Task: estimate the r²SCAN result for a CaNiSb2(100) slab in P4/nmm, tetragonal (10.8 Å film).
Answer: theoretical bandgap 0.00 eV